DFT results

La6RhAl2 in P-62m, #189 by r2SCAN meta-GGA (remark: metallic, and in good metals electrons carry most of the heat) => Pugh's ductility index (B/G) 2.09, vl 3.11 km s⁻¹, vt 1.68 km s⁻¹, average elastic wave velocity vm 1.88 km s⁻¹, Debye characteristic temperature 179 K, minimum lattice contribution to the thermal conductivity 0.37 W m-1 K-1
C20H12Cl2HgN2 in P2/c, #13 by r2SCAN+rVV10 => C 2p electron count per atom (filled states) 2.8, normalized first moment of the occupied C 2p projected density of states about the VBM -4.94 eV, Cl 3p electron count per atom (filled states) 5.6, normalized first moment of the occupied Cl 3p projected density of states about the VBM -1.94 eV
Sr2Pd6ZnAs in C2/m, #12 by r2SCAN meta-GGA => As 4p electron count per atom (filled states) 3.7, arsenic 4p band centre (filled states only, Fermi level at zero) -4.13 eV
C6H22Cl4N2Sn in P-1 by r2SCAN+rVV10 => bulk modulus B0 14 GPa
gamma-Hf(H2PO4)(PO4)·2H2O by r2SCAN+rVV10 => average Bader volume of Hf 9.8 Å3, average Bader volume of H 1.8 Å3, average Bader volume of P 2.7 Å3, average Bader volume of O 17.4 Å3
InTiSe2 in P-6m2, #187 by r2SCAN meta-GGA => mean atoms-in-molecules (AIM) charge on In 0.33 e, mean atoms-in-molecules (AIM) charge on Ti 1.59 e, mean atoms-in-molecules (AIM) charge on Se -0.96 e
Mg2CoGa3 in Cmcm, #63 by r2SCAN meta-GGA => 11 component of the elastic stiffness tensor in Voigt notation 127 GPa, 12 component of the elastic stiffness tensor in Voigt notation 43.8 GPa, 13 component of the elastic stiffness tensor in Voigt notation 54.9 GPa, 22 component of the elastic stiffness tensor in Voigt notation 182 GPa, 23 component of the elastic stiffness tensor in Voigt notation 38.2 GPa, 33 component of the elastic stiffness tensor in Voigt notation 155 GPa
RbBS2 in R-3c by r2SCAN+rVV10 => modulus of rigidity 5.2 GPa, E-modulus 14.2 GPa, Poisson ratio (ν) 0.38, calculated density 2.51 g/cm3, inverse volume compressibility 17.6 GPa, universal anisotropy factor AU 2.4
AcAlRuO6 in P-31c, #163 by r2SCAN meta-GGA => closest Al–O contact distance 1.90 angstrom, closest Ru–O contact distance 1.91 angstrom, closest Ac–O contact distance 2.53 angstrom
AuSnAs2 in C2/m by r2SCAN meta-GGA => 44 component of the elastic stiffness tensor in Voigt notation 36.7 GPa, 55 component of the elastic stiffness tensor in Voigt notation 37.6 GPa, 66 component of the elastic stiffness tensor in Voigt notation 34.3 GPa, 15 component of the elastic stiffness tensor in Voigt notation 34.3 GPa, 25 component of the elastic stiffness tensor in Voigt notation -17.0 GPa, 35 component of the elastic stiffness tensor in Voigt notation 7.0 GPa
ordered CuTe0.5S0.5 in P-4m2, #115 by r2SCAN meta-GGA => plasma energy ħω_p 4.75 eV, root-mean-square Fermi velocity 5.69 ×10⁵ m/s, resistivity–mean free path product (ρλ) 13.3 ×10⁻¹⁶ Ω m², minimum plasma energy ħω_p 3.52 eV, maximum plasma energy ħω_p 5.26 eV, resistivity–mean free path product along the best axis 10.8 ×10⁻¹⁶ Ω m²
TaVSi4 in P2 by r2SCAN meta-GGA => 46 component of the elastic stiffness tensor in Voigt notation -0.1 GPa
Sr2RhZn3 in Pmm2, #25 by r2SCAN meta-GGA => absorptive part of the interband relative permittivity at 0.5 eV 50, absorptive part of the interband relative permittivity at 0.75 eV 47, absorptive part of the interband relative permittivity at 1 eV 32, absorptive part of the interband relative permittivity at 1.25 eV 18, absorptive part of the interband relative permittivity at 1.5 eV 15, absorptive part of the interband relative permittivity at 2 eV 13
Ce4ThN5H4 in I-4 by r2SCAN meta-GGA => E_hull 27 meV atom⁻¹, cohesive energy (E_coh) 5.24 eV atom⁻¹, calculated density 7.03 g/cm3, formation enthalpy with spin-orbit coupling -1.306 eV atom⁻¹
ordered Ba0.25Ca0.75Al2 in R3m, #160 by r2SCAN meta-GGA => Al–Al nearest-neighbor distance 2.81 angstrom, closest Ca–Al contact distance 3.29 angstrom, closest Ba–Al contact distance 3.37 angstrom
C36H16N4O2 in P-1 by r2SCAN+rVV10 => 45 component of the elastic stiffness tensor in Voigt notation 3.5 GPa, 46 component of the elastic stiffness tensor in Voigt notation -0.6 GPa, 56 component of the elastic stiffness tensor in Voigt notation -6.1 GPa
TlGdMo2O8 in P-3m1 by r2SCAN shifted to the HSE06 gap => index of refraction at 589 nm for light polarized perpendicular to the c-axis 1.93, refractive index at 589 nm for light polarized along c 1.97
aragonite-type AmBO3 by r2SCAN meta-GGA => Am 6d electron count per atom (filled states) 1.1, normalized first moment of the occupied Am 6d projected density of states about the VBM -4.72 eV, Am 5f electron count per atom (filled states) 6.2, normalized first moment of the occupied Am 5f projected density of states about the VBM -0.50 eV, B 2p electron count per atom (filled states) 1.0, normalized first moment of the occupied B 2p projected density of states about the VBM -5.96 eV
Nb2MnCo9 in P4/mmm by r2SCAN meta-GGA => σ_abs/V for a small spherical nanoparticle in water at λ = 400–700 nm 8.8 μm²/μm³, σ_abs/V for a small spherical nanoparticle in water at λ = 700–1350 nm 3.2 μm²/μm³
CrNi2Si3 in Pmc21, #26 by r2SCAN meta-GGA => absorptive part of the interband relative permittivity at 0.5 eV 16, absorptive part of the interband relative permittivity at 0.75 eV 9.7, absorptive part of the interband relative permittivity at 1 eV 13, absorptive part of the interband relative permittivity at 1.25 eV 24, absorptive part of the interband relative permittivity at 1.5 eV 20, absorptive part of the interband relative permittivity at 2 eV 17
BaLaAu2Zn2 in P-3m1 by r2SCAN meta-GGA => colour parameter L* 83, a* coordinate in CIELAB color space 7, CIELAB b* 7, CIELAB chroma C* 10
Tl3Pb2US6 in C2/m by r2SCAN+rVV10 shifted to the HSE06 gap => principal index of refraction at λ = 589 nm with vibration direction 6° from c 3.06, n(589 nm) nearly ⊥ bc 3.12, nb(589 nm) 3.13
AcMnAsO6 in P312, #149 by r2SCAN+U => highest spin moment in any atom-centred sphere 2.61 μB
ordered Hf0.5Ti0.5Fe2 in F-43m, #216 by r2SCAN meta-GGA => σ_abs/V for a small spherical nanoparticle in water at λ = 400–700 nm 13 μm²/μm³, σ_abs/V for a small spherical nanoparticle in water at λ = 700–1350 nm 3.4 μm²/μm³
FeRu3O6 in Cmmm, #65 by r2SCAN+U => magnetic polarization J 0.18 T, spin polarization at the Fermi level 43 %
MgPtSbO6 in P-31c, #163 by r2SCAN meta-GGA (remark: metallic, and in good metals electrons carry most of the heat) => Pugh's ductility index (B/G) 2.02, vl 5.64 km s⁻¹, vt 3.08 km s⁻¹, average elastic wave velocity vm 3.44 km s⁻¹, Debye characteristic temperature 456 K, minimum lattice contribution to the thermal conductivity 1.3 W m-1 K-1
Y6PS5 in C2/m, #12 by r2SCAN meta-GGA => wavelength of the reflectance dip 440 nm, R_min at the reflectivity dip 5 %
Nb2V in I4/mmm, #139 by r2SCAN meta-GGA (remark: metallic, and in good metals electrons carry most of the heat) => Pugh's ductility index (B/G) 4.69, vl 5.01 km s⁻¹, vt 2.04 km s⁻¹, average elastic wave velocity vm 2.31 km s⁻¹, Debye characteristic temperature 269 K, minimum lattice contribution to the thermal conductivity 0.77 W m-1 K-1
La5Bi4Te in Immm, #71 by r2SCAN+rVV10 => mean atoms-in-molecules (AIM) charge on La 1.55 e, mean atoms-in-molecules (AIM) charge on Bi -1.59 e, mean atoms-in-molecules (AIM) charge on Te -1.38 e
La2CuZn3Al4 in P-4m2 by r2SCAN meta-GGA => g(EF) 0.35 per eV per atom
AgN3O4 in Pbca, #61 by r2SCAN meta-GGA => modulus of rigidity 7.0 GPa, E-modulus 19.0 GPa, Poisson ratio (ν) 0.36, calculated density 3.61 g/cm3, inverse volume compressibility 16.7 GPa, universal anisotropy factor AU 1.8
Rb3Li3As2 in R-3m by r2SCAN+rVV10 shifted to the HSE06 gap => computed excess of the optical onset over the energy gap 0.33 eV, absorption threshold for vertical transitions at α = 10 μm⁻¹ 2.52 eV, direct contribution to the absorption coefficient at 589 nm 4.3 per μm, photovoltaic efficiency limit of a 0.5 μm film from direct optical transitions 20.1 %